{"compound": "Ti₂CN", "space_group": "I4₁/amd, tetragonal", "system": "Nb_Ti, chemically ordered alloy", "method": "optB86b-vdW on r²SCAN geometries", "remark": "not checked against measurements", "solution energy (against bulk Nb and bulk Ti) [eV]": 1.05}